formula & space group & functional & result \\
\hline
monoclinic Cu2ZnSiO4 & C2/m, No. 12 & r²SCAN+rVV10 & V/N 10.2 Å³ per atom \\
monoclinic Hf4NbS10 & C2/m, No. 12 & r²SCAN+D3(BJ) & lattice parameter along the a axis 13.30 Å; lattice parameter b 3.571 Å; c lattice constant 13.72 Å \\